DFT results

PBE0-D3(BJ)/SMD//B3LYP-D4 with no outer waters run on the aqueous equilibrium [CoF2(H2O)4] + F⁻ ⇌ [CoF3(H2O)2]⁻ + 2 H2O (remark: the same calculation in ωB97M-V/SMD missed its lab check; the method's mean absolute error on like measurements is 8.8 log units) finished: log stability constant (log₁₀ K) at 25 °C = 11.3
PBE0-D3(BJ)/SMD//B3LYP-D4 with no outer waters run on aqueous-phase ligand exchange [Ni(C2O4)(H2O)4] + C2O4²⁻ → [Ni(C2O4)2(H2O)2]²⁻ + 2 H2O, ligand, in any protonation state: oxalate (remark: the same calculation in ωB97M-V/SMD missed its lab check; the method's mean absolute error on like measurements is 8.8 log units) finished: log stability constant (log₁₀ K) at 25 °C = 10.1